compound & symmetry & functional & result \\
\hline
InTl$_2$Br$_3$ & P$\bar{3}$m1 & r2SCAN+rVV10 & mean atomic volume 30.6 Å^3/atom \\
RbCu4SeS3 & P-6m2 & r2SCAN meta-GGA & formation enthalpy -0.42 eV/atom \\
CoZnS$_2$ & Pna2$_1$ & r2SCAN+rVV10 & magnetization M 0.00 μB per atom \\
AgBaLiS$_2$ & P4/nmm & HSE06 hybrid DFT & computed bandgap 2.64 eV \\
dicesium tetrabromocuprate & Pnma & r2SCAN+rVV10 & formation enthalpy -1.38 eV/atom \\
CdNH$_2$I & Pmm2 & r2SCAN+rVV10 & exfoliation energy (E$_{exf}$) 29.4 meV Å⁻² \\
Ni2BeAs & Pmmn & DFT (PBE) & mean atomic volume 11.1 Å^3/atom \\
Na4PdSe2S & Immm & optB86b-vdW & mean atomic volume 22.1 Å^3/atom \\